Formula; Symmetry; System; experimental value; Method; Remark; Enthalpy of formation [eV per atom]
La2LuInO6; R3; -; -; MACE-MPA-0 (machine-learned potential); -; -3.1
YNbO4; I-4m2; -; -; r2SCAN; -; -3.4
fluorite HfO2; -; -; HfO2 (phase not stated): formation enthalpy = -1094 kJ/mol; RPBE; doubtful: it includes the strain energy of another functional's geometry; -3.2
InGa6Sb7; R3m; -; -; PBE; -; -0.1
HfPtSi; F-43m; -; -; PBE; -; -1.0
GeBi2Se2Te2; R3m; -; -; r²SCAN+rVV10; doubtful: it includes the strain energy of another functional's geometry; 0.0
Sb2AlAs3; I-4m2; -; -; LAK; -; 0.1
Y3In2Ga3; P-6m2; -; -; LDA; -; -0.3
Ta3MoVC5; R3m; -; -; LAK; doubtful: it includes the strain energy of another functional's geometry; -0.4
K2CoTiO4; Pmm2; -; -; vdW-DF-C09; doubtful: it includes the strain energy of another functional's geometry; -2.1
MnSbSe2I; C2/m; ferromagnetic; -; PBEsol; -; -0.4
ordered Mg0.125Zn0.875S0.75Se0.25; P3m1; -; -; PET-MAD-S 1.6 (machine-learned potential); -; -1.1